compound & space group & case & functional & remark & conduction-band effective mass [mₑ] \\
\hline
In3GaTe2S2 & P3m1 & - & optB88-vdW & doubtful: the gap is so narrow that the bands may be inverted & 0.08 \\
AlScBi$_2$O$_6$ & P4/mmm & - & GGA-PBE & - & 0.19 \\
ordered Ge$_{1.5}$Si$_{1.5}$N$_4$ & Pm & +0.75% (001) biaxial strain & revPBE & - & 0.43 \\
orthorhombic BaCaTi$_2$O$_6$ & Imm2, orthorhombic & - & GGA-PBE & - & 0.85 \\
Cd$_3$SeTe$_2$ & Imm2 & +3.6% [010]/[100] shear strain & LDA & - & 0.05 \\
HgAl2Te4 & I-4 & at 2 GPa & GGA-PBEsol & - & 0.25 \\
Cd4HgTe5 & Imm2 & +1.5% uniaxial strain along [100], other dimensions held & r²SCAN & - & 0.06 \\
CsLiTa2O6 & Pmm2 & - & GGA-PBE & - & 0.64 \\
Pb$_2$OF$_2$ & C2/m & - & rev-vdW-DF2 & - & 0.51 \\
HfSn2S5Se & P3m1 & - & PBE+D3(BJ) & - & 0.50 \\
ordered Cd$_{0.5}$Zn$_{0.5}$S & Cm & +1% strain applied along the [001] axis & LDA & - & 0.15 \\
CrCuO$_2$ & C2/m & - & mBJ & doubtful: the k-points may have missed a band edge, or a crossing of bands & 1.82 \\
PbCsBr$_3$ & Amm2 & -1.2% strain applied along the [010] axis & GGA-PBEsol & - & 0.22 \\
NbCuO$_3$ & R$\bar{3}$c & -1% strain applied along the [11$\bar{2}$0] axis & GGA-PBE & doubtful: the gap is so narrow that the bands may be inverted & 0.50 \\
Zn8S5Se3 & P3m1 & - & GGA-PBEsol & - & 0.14 \\
AlIn$_2$P$_2$As & P3m1 & - & PBE+D3 & - & 0.06 \\
PbSnSeTe & Pmn2$_1$ & pressurized to 1.5 GPa & GGA-PBE & - & 0.19 \\
InNa$_5$Se$_2$S$_2$ & P2$_1$ & -1% strain applied along the [001] axis & GGA-PBEsol & - & 0.23 \\
zircon-type HfSiO$_4$ & - & +2.4% strain applied along the [100] axis & GGA-PBE & doubtful & 2.89 \\
Zn$_6$K$_2$O$_7$ & P4$_2$/mnm & -2.4% (001) biaxial strain & r²SCAN & - & 0.28 \\
GaInCu$_2$O$_4$ & Pmma & - & GGA-PBE & - & 0.44 \\
Al$_2$InSc$_2$N$_5$ & R$\bar{3}$m & - & LAK & - & 0.59 \\
WTeMo$_2$O$_{12}$ & P4 & -2.25% (100) biaxial strain & GLLB-SC & doubtful & 0.37 \\
ScBN$_2$ & P3m1 & - & GGA-PBE & doubtful & 0.92 \\